Formula, Space group, Case, Functional, Result
half-Heusler BiCoZr, -, "(110) facet, slab thickness = 6.6 Å", r²SCAN, mean distance to the nearest neighbour 2.577 Å; distance between the film's outermost nuclei 4.821 Å; shortest distance between two atoms 2.442 Å
orthorhombic Hg2K, Imma, "(110) facet, slab thickness = 6.5 Å", r²SCAN, mean distance to the nearest neighbour 3.206 Å; distance between the film's outermost nuclei 5.763 Å; shortest distance between two atoms 3.025 Å
orthorhombic NbTiSi4, Amm2, "(010) facet, slab thickness = 7.0 Å", PBEsol, mean distance to the nearest neighbour 2.469 Å; distance between the film's outermost nuclei 5.744 Å; shortest distance between two atoms 2.372 Å
Ni2AsI, -, "slab cut parallel to the (11-20) plane, thickness ≈ 8 Å, indices referred to the ordered cell, Cl substituted for the outermost I", PBE, mean distance to the nearest neighbour 2.339 Å; height between the outermost atoms 7.310 Å; distance from a replaced site to the nearest atom of the rest of the film 2.247 Å
TiCrO4, Cmmm, "(100) surface, 6.4 Å film", PBEsol, mean distance to the nearest neighbour 1.811 Å; distance between the film's outermost nuclei 5.938 Å; shortest distance between two atoms 1.718 Å
cubic magnesium oxide, Fm-3m, "(001) facet, slab thickness = 12.6 Å", PBEsol, mean distance to the nearest neighbour 2.103 Å; distance between the film's outermost nuclei 10.60 Å; shortest distance between two atoms 2.092 Å
InAlN2, Pmc21, "(010) surface, 5.8 Å film", PBE, mean distance to the nearest neighbour 1.931 Å; distance between the film's outermost nuclei 3.608 Å; shortest distance between two atoms 1.876 Å
silver, -, "slab cut parallel to the (10-10) plane, ca. 10 Å thick, outermost silver exchanged for copper", PBEsol, mean distance to the nearest neighbour 2.692 Å; height between the outermost atoms 7.476 Å; distance from a replaced site to the nearest atom of the rest of the film 2.577 Å
LaOBiTe2, P4/nmm, "(110) surface, 6.4 Å film", r²SCAN, mean distance to the nearest neighbour 2.684 Å; distance between the film's outermost nuclei 4.562 Å; shortest distance between two atoms 2.228 Å
cubic magnesium phosphide, Pn-3m, "(111) facet, slab thickness = 10.4 Å", r²SCAN, mean distance to the nearest neighbour 2.530 Å; distance between the film's outermost nuclei 7.931 Å; shortest distance between two atoms 2.445 Å
MoSi2-type AlAu2, -, "(001) facet, slab thickness = 17.4 Å", PBEsol, mean distance to the nearest neighbour 2.717 Å; distance between the film's outermost nuclei 15.86 Å; shortest distance between two atoms 2.674 Å
HfPt2Se6, C2/m, "sheet, 1 layer", PBE+D3(BJ), mean distance to the nearest neighbour 2.543 Å; height between the outermost atoms 3.226 Å; lattice constant a 3.721 Å; lattice constant b 18.45 Å
TiGeSi, F222, "(110) surface, 8.5 Å film", PBE, mean distance to the nearest neighbour 2.549 Å; distance between the film's outermost nuclei 7.619 Å; shortest distance between two atoms 2.503 Å
monoclinic molybdenum tetraphosphide, C2/c, "(001) facet, slab thickness = 11.0 Å", PBE, mean distance to the nearest neighbour 2.239 Å; distance between the film's outermost nuclei 9.255 Å; shortest distance between two atoms 2.204 Å
orthorhombic zirconium disilicide, Cmcm, "(001) facet, slab thickness = 3.7 Å", PBE, mean distance to the nearest neighbour 2.491 Å; distance between the film's outermost nuclei 2.109 Å; shortest distance between two atoms 2.350 Å
bismuth, -, "slab cut parallel to the (11-20) plane, ca. 9 Å thick, outermost bismuth exchanged for arsenic", PBE, mean distance to the nearest neighbour 2.611 Å; height between the outermost atoms 5.767 Å; distance from a replaced site to the nearest atom of the rest of the film 2.852 Å
rhombohedral GaInS3, R32, "(10-10) facet, slab thickness = 7.4 Å", PBEsol, mean distance to the nearest neighbour 2.352 Å; distance between the film's outermost nuclei 7.396 Å; shortest distance between two atoms 2.244 Å
NiPd, -, "slab cut parallel to the (100) plane, t_film ≈ 13 Å, surface ∥ parent {111}_cubic, outermost Pd → Pt", PBEsol, mean distance to the nearest neighbour 2.516 Å; height between the outermost atoms 10.75 Å; distance from a replaced site to the nearest atom of the rest of the film 2.553 Å
CuAl2-type diiron boride, -, "(101) facet, slab thickness = 8.0 Å", PBEsol, mean distance to the nearest neighbour 2.063 Å; distance between the film's outermost nuclei 6.794 Å; shortest distance between two atoms 1.984 Å
orthorhombic GaIn2PAs2, Imm2, "(010) facet, slab thickness = 6.2 Å", PBEsol, mean distance to the nearest neighbour 2.517 Å; distance between the film's outermost nuclei 4.830 Å; shortest distance between two atoms 2.405 Å
rhombohedral Al2Ga2InAs5, R3m, "(11-20) facet, slab thickness = 4.1 Å", PBEsol, mean distance to the nearest neighbour 2.428 Å; distance between the film's outermost nuclei 2.876 Å; shortest distance between two atoms 2.400 Å
monoclinic Bi3SbSeTe5, Cm, "2D sheet, 1L", r2SCAN+rVV10, mean distance to the nearest neighbour 2.975 Å; height between the outermost atoms 7.584 Å; lattice constant a 4.305 Å; lattice constant b 7.458 Å
C49-titanium disilicide, -, "(001) facet, slab thickness = 3.5 Å", LDA, mean distance to the nearest neighbour 2.420 Å; distance between the film's outermost nuclei 1.963 Å; shortest distance between two atoms 2.338 Å
monoclinic wolframite scandium niobate, -, "(001) facet, slab thickness = 10.1 Å", r²SCAN, mean distance to the nearest neighbour 1.921 Å; distance between the film's outermost nuclei 9.333 Å; shortest distance between two atoms 1.814 Å